Crystal  System  Method  Remark  ⁷¹Ga QCC (C_Q) [MHz]
amorphous InGaZnO4 quenched at 270 K/ps  Ga atom (bonded to 4 O at 1.78 to 1.90 Å), non-defective cell, melt-quench realization 5  HSE06 on r²SCAN geometries  such values missed their lab check; a learned potential made the glass  -22.6